compound  system  theory  remark  share of the named motion in the band [%]
Q³ α-cristobalite SiO$_{2}$(101) surface (4.9 SiOH nm⁻²)  band of the antisymmetric N-C stretch of CH3 bonded to N (mixed with the rock of CH3 bonded to N; the higher in wavenumber of 2 such; one mode per cell) at the reacting site after the step O-H* + HfCp(NMe2)3 → O-Hf(C5H5)(NMe2)2* + HNMe2, 1.6 nm² cell  r2SCAN+rVV10  the product may have lower forms  74
amorphous HfO2 with 6.7 OH per nm²  band of the Hf-O stretch of OH bonded to two Hf (mixed with the Hf-Cl stretch of Cl bonded to Hf; the lower in wavenumber of 2 such; one mode per cell) at the reacting site after the step O-HfCl3* + H2O → O-HfCl2(OH)* + HCl (earlier: HfCl4 binds at O-H and loses Cl as HCl), 1.2 nm² cell  r2SCAN+rVV10  one small patch, and a learned potential made the glass; the product may have lower forms; less sure, as it couples to atoms that were held  60
pristine Mo(110)  band of the umbrella of CH3 bonded to C (mixed with the antisymmetric deformation of CH3 bonded to C; the lower in wavenumber of 2 such; 2 modes per cell) at the reacting site after the step ZnEt2 → ZnEt* + Et*, 1.1 nm² cell  r2SCAN+rVV10  the product may have lower forms  76
(0001) surface of β-Si$_{3}$N$_{4}$ bearing 6.0 NH$_{2}$ and 6.0 NH per square nanometer  band of the antisymmetric Si-Cl stretch of Cl bonded to Si (mixed with the symmetric Si-N stretch of NH bonded to two Si; 2 modes per cell) at the reacting site after the step N-H* + SiCl4 → N-SiCl3* + HCl, 1.5 nm² cell  r2SCAN+rVV10  the product may have lower forms; less sure, as it couples to atoms that were held  64
pristine Ru(0001)  band of the skeletal bend at N bonded to two C and two Ru (mixed with the antisymmetric Ru-N stretch of N bonded to two C and two Ru; skeletal bend at Ru bonded to N and 9 Ru; the lower in wavenumber of 2 such; one mode per cell) at the reacting site after the step SiMe3* → SiMe2* + Me* (earlier: SiMe3(NMe2) dissociates at its bond to NMe2), 1.0 nm² cell  r2SCAN+rVV10  the product may have lower forms  39
otherwise H-terminated Si(110)  band of the symmetric Si-Cl stretch of Cl bonded to Si (mixed with the Si-Si stretch of SiH bonded to two Cl and Si; one mode per cell) at the reacting site after the step SiH2Cl2(g) → SiHCl2* + H* (at two bonded surface atoms (bare Si and bare Si)), 1.3 nm² cell  r2SCAN+rVV10  the product may have lower forms  74
InGaZnO$_{4}$ (amorphous, surface OH: 6.9 nm⁻²)  band of the Ga-O stretch of OH bonded to two Ga (mixed with the In-O stretch of OH bonded to Ga and In; the lower in wavenumber of 2 such; one mode per cell) at the reacting site after the step O-GaMe2* + H2O → O-GaMe(OH)* + CH4 (earlier: GaMe3 binds at O-H and loses Me as CH4), 1.2 nm² cell  r2SCAN+rVV10  one small patch, and a learned potential made the glass; the product may have lower forms; less sure, as it couples to atoms that were held  79
hydroxylated α-Al2O3(0001), with 15.3 bridging OH per nm²  band of the Mo-F stretch of F bonded to Mo (one mode per cell) at the reacting site after the step O-H* + (O)2MoF4* → (O)3MoF3* + HF (earlier: MoF6 binds at O-H and loses F as HF, then the grafted group loses F as HF to another O-H), 1.4 nm² cell  r2SCAN+rVV10  the product may have lower forms; less sure, as it couples to atoms that were held  72